When monoclinic O<sub>3</sub>SbY (P2<sub>1</sub>/c) is calculated with r2SCAN, of the electrons alone, at long wavelengths, the birefringence Δn is 0.100 and the index of refraction (n) is 2.011.
We ran r2SCAN+U, of the electrons alone, at long wavelengths on orthorhombic Ba<sub>2</sub>MoO<sub>5</sub> (Pna2<sub>1</sub>) and found that its birefringence Δn is 0.074 and its index of refraction (n) is 2.068.
We ran r2SCAN, of the electrons alone, at long wavelengths on La2MgHfO6 (P21/c) and found that its birefringence Δn is 0.042 and its index of refraction (n) is 2.081.
We ran HSE06, of the electrons alone, at long wavelengths on rhombohedral Ca<sub>5</sub>O<sub>12</sub>SrW<sub>2</sub> (R3) and found that its birefringence Δn is 0.015 and its index of refraction (n) is 1.919.
When Zr(TeO3)2 (P21) is calculated with r2SCAN, of the electrons alone, at long wavelengths, the birefringence Δn is 0.234 and the index of refraction (n) is 1.995.
We ran r2SCAN, of the electrons alone, at long wavelengths on cubic Ba<sub>2</sub>HfO<sub>6</sub>Zr (Fm-3m) and found that its birefringence Δn is 0.000 and its index of refraction (n) is 2.100.
We ran HSE06, of the electrons alone, at long wavelengths on orthorhombic strontium metaniobate (Pbcn) and found that its birefringence Δn is 0.099 and its index of refraction (n) is 1.988.
We ran r2SCAN, of the electrons alone, at long wavelengths on monoclinic lanthanum tantalate (P2/c) and found that its birefringence Δn is 0.117 and its index of refraction (n) is 2.084.